Computed values

Crystal & System & Method & Remark & Result \\
\hline
H diffusion in bulk Mo & - & DFT-r2SCAN & this method missed its lab check & activation energy for diffusion (including any defect formation energy) 0.17 eV \\
Zr migration along the hcp Ru (11$\bar{2}$2)[1$\bar{1}$00] symmetric tilt GB & - & RPBE & the same calculation in r2SCAN missed its lab check & [1$\bar{1}$00] diffusion activation energy, migration plus any defect formation 3.90 eV; [11$\bar{2}$$\bar{3}$] diffusion activation energy, migration plus any defect formation 3.41 eV; change in diffusion activation energy from bulk to boundary (direction of lowest activation energy) -1.02 eV; segregation-corrected activation energy difference, Q$_{gb}$ + E$_{seg}$ − Q$_{bulk}$ (easiest direction) -1.57 eV \\
Hf diffusion in bulk fcc Ir & - & DFT-PBEsol & the same calculation in r2SCAN missed its lab check & activation energy for diffusion (including any defect formation energy) 4.53 eV \\
O diffusion along the Σ17 (410)[001] symmetric tilt grain boundary in fcc Cu & - & RPBE & the same calculation in r2SCAN missed its lab check & [001] diffusion activation energy, migration plus any defect formation 0.33 eV; [1$\bar{4}$0] diffusion activation energy, migration plus any defect formation 1.06 eV; change in diffusion activation energy from bulk to boundary (direction of lowest activation energy) -0.14 eV; segregation-corrected activation energy difference, Q$_{gb}$ + E$_{seg}$ − Q$_{bulk}$ (easiest direction) -1.24 eV \\
O GB diffusion in bcc Ta (along the Σ3(111)[1$\bar{1}$0] STGB) & - & RPBE & the same calculation in r2SCAN missed its lab check & [1$\bar{1}$0] diffusion activation energy, migration plus any defect formation 1.69 eV; [11$\bar{2}$] diffusion activation energy, migration plus any defect formation 1.69 eV; change in diffusion activation energy from bulk to boundary (direction of lowest activation energy) 0.80 eV; segregation-corrected activation energy difference, Q$_{gb}$ + E$_{seg}$ − Q$_{bulk}$ (easiest direction) 0.24 eV \\
B diffusion along the coincidence interface of Ru(0001) with Si-terminated 3C-SiC(111) & matched at 4:3 surface cells, rotated by 30°, SiC strained by 1.4% and 1.4% & RPBE & the same calculation in r2SCAN missed its lab check; an idealized interface & [2$\bar{1}$$\bar{1}$0] diffusion activation energy, migration plus any defect formation 1.98 eV; [01$\bar{1}$0] diffusion activation energy, migration plus any defect formation 1.98 eV; change in diffusion activation energy from bulk to boundary (direction of lowest activation energy) 0.32 eV; segregation-corrected activation energy difference, Q$_{gb}$ + E$_{seg}$ − Q$_{bulk}$ (easiest direction) -0.98 eV \\
F diffusion along the coincidence interface of Rh(111) with TiN(001) & matched at 16:11 surface cells, rotated by 4.3°, TiN strained by 2.4% and -0.8% & RPBE & the same calculation in r2SCAN missed its lab check; an idealized interface & [$\bar{1}$01] diffusion activation energy, migration plus any defect formation 2.11 eV; [1$\bar{2}$1] diffusion activation energy, migration plus any defect formation 2.11 eV; change in diffusion activation energy from bulk to boundary (direction of lowest activation energy) -0.22 eV; segregation-corrected activation energy difference, Q$_{gb}$ + E$_{seg}$ − Q$_{bulk}$ (easiest direction) -2.64 eV \\
C diffusion along the coincidence interface of Ru(0001) with β-Si3N4(0001) & matched at 25:3 surface cells, rotated by 30°, Si3N4 strained by 2.6% and 2.6% & DFT-r2SCAN & this method missed its lab check; an idealized interface & [2$\bar{1}$$\bar{1}$0] diffusion activation energy, migration plus any defect formation 1.51 eV; [01$\bar{1}$0] diffusion activation energy, migration plus any defect formation 1.51 eV; change in diffusion activation energy from bulk to boundary (direction of lowest activation energy) 0.05 eV; segregation-corrected activation energy difference, Q$_{gb}$ + E$_{seg}$ − Q$_{bulk}$ (easiest direction) -1.21 eV \\
B diffusion along the Σ5(210)[001] STGB in fcc Rh & - & DFT-r2SCAN & this method missed its lab check & [001] diffusion activation energy, migration plus any defect formation 1.41 eV; [1$\bar{2}$0] diffusion activation energy, migration plus any defect formation 1.95 eV; change in diffusion activation energy from bulk to boundary (direction of lowest activation energy) -0.76 eV; segregation-corrected activation energy difference, Q$_{gb}$ + E$_{seg}$ − Q$_{bulk}$ (easiest direction) -1.95 eV \\
Re diffusion along the coincidence interface of Mo(001) with TiN(001) & matched at 8:9 surface cells, rotated by 45°, TiN strained by -0.7% and -0.7% & DFT-PBEsol & the same calculation in r2SCAN missed its lab check; an idealized interface & [010] diffusion activation energy, migration plus any defect formation 3.12 eV; [$\bar{1}$00] diffusion activation energy, migration plus any defect formation 3.12 eV; change in diffusion activation energy from bulk to boundary (direction of lowest activation energy) -1.19 eV; segregation-corrected activation energy difference, Q$_{gb}$ + E$_{seg}$ − Q$_{bulk}$ (easiest direction) -1.84 eV \\
Mo migration along the Σ9 (114)[1$\bar{1}$0] symmetric tilt GB of bcc W & - & DFT-r2SCAN & this method missed its lab check & [1$\bar{1}$0] diffusion activation energy, migration plus any defect formation 2.75 eV; [22$\bar{1}$] diffusion activation energy, migration plus any defect formation 3.45 eV; change in diffusion activation energy from bulk to boundary (direction of lowest activation energy) -2.67 eV; segregation-corrected activation energy difference, Q$_{gb}$ + E$_{seg}$ − Q$_{bulk}$ (easiest direction) -2.87 eV \\